## the gas-phase dissociative ionization e⁻ + SnF4(py) → SnF4 + pyridine⁺ + 2 e⁻, py: pyridine
B2GP-PLYP-D3(BJ)//ωB97X-D3(BJ) results
remark: not checked against measurements
thermodynamic energy threshold E_thr at 0 K: 10.48 eV

## monoclinic O2Zr (P21/c, no. 14), Sb substituting for Zr, +1 charge state, 1 × 10²⁰ defects per cm³, at 300 K within the relaxation time approximation, excluding scattering by free carriers
HSE06 (partly with r2SCAN force constants) + T-matrix and Boltzmann transport results
remark: the same calculation in r2SCAN missed its lab check on dopants that give free carriers; the defect's scattering is probably a little low; the host's anharmonic force constants fit less well than usual
phonon frequency at 50% cumulative lattice thermal conductivity: 2.9 THz
phonon mean free path ℓ at which the normalised accumulated κ is 50%: 19 nm